Within vdW-DF3-opt2, a neutral Pt antisite on the Ta site in PtS2Se2Ta [P3m1, No. 156] (supercell size: 24 atoms) is found to have an electronic density of states near the Fermi level (within about 0.4 eV) of 0.297 states/eV per atom.
Within DFT (r2SCAN), a substitutional Zr impurity at the Nb site in Ge2NbSb2V [P4mm, No. 99] (1 in every 4 substituted) is found to have an electronic density of states near the Fermi level (within about 0.4 eV) of 0.314 states/eV per atom.
A substitutional P impurity at the S site (site 1 of 2) in CS3Y4 [I4/mmm, No. 139] (1 in every 12 substituted) was studied in DFT (PBEsol), where its electronic density of states near the Fermi level (within about 0.4 eV) equals 0.273 states/eV per atom.
A substitutional Mg impurity at the Sn site in D019 SnTi3 [P6_3/mmc, No. 194] (1 in every 6 substituted) was studied in DFT (r2SCAN), where its electronic density of states near the Fermi level (within about 0.4 eV) equals 1.063 states/eV per atom.
Al10CuPtW4 [Fmmm, No. 69] was studied in DFT (r2SCAN), where its electronic density of states near the Fermi level (within about 0.4 eV) equals 0.295 states/eV per atom.
The neutral In self-interstitial in Bi2CuIn2 [C2/c, No. 15] (supercell size: 30 atoms) was studied in DFT (PBEsol), where its electronic density of states near the Fermi level (within about 0.4 eV) equals 0.392 states/eV per atom.
In3Mg2Ni3 [P6_3/mcm, No. 193] was studied in DFT (LDA), where its electronic density of states near the Fermi level (within about 0.4 eV) equals 0.383 states/eV per atom.
A neutral V interstitial in Mo3VTe8 [Pmm2] (24-atom cell) was studied in r2SCAN+rVV10, where its electronic density of states near the Fermi level (within about 0.4 eV) equals 0.215 states/eV per atom, its electron spin polarization in an energy window around EF equals -20.52 %, its total spin magnetic moment of the cell equals 0.996 μB and its maximum local spin moment equals 0.785 μB.